Computed values

RPBE run on Ta at the coincidence interface of Mo(110) with N-terminated WC-type TaN(0001), one solute atom per 1.05 nm², matched at 15:14 surface cells, rotated by 0.4°, TaN strained by 1.4% and -0.7% (remark: the same calculation in r2SCAN missed its lab check; an idealized interface, with no sites tried inside the TaN; the fracture surfaces are metastable) finished: solute-induced change in the work of separation per solute atom in the Rice-Wang model, solute on the TaN side after fracture (negative = embrittling) = -1.04 eV
DFT-r2SCAN run on Ta at the Cu(111)/3C-SiC(111) coincidence interface with Si-terminated SiC, 0.72 nm² of interface per solute atom, surface cell ratio 13:9, relative rotation 13.9°, residual SiC strain -1.4% / -1.4% (remark: this method missed its lab check; an idealized interface, with no sites tried inside the SiC; the conductor would break within itself first; includes a transfer of charge that parted faces wouldn't have) finished: solute-induced change in the work of separation per solute atom in the Rice-Wang model, solute on the SiC side after fracture (negative = embrittling) = 1.36 eV, change in work of separation per unit area, solute on the SiC fracture surface = 0.30 J/m²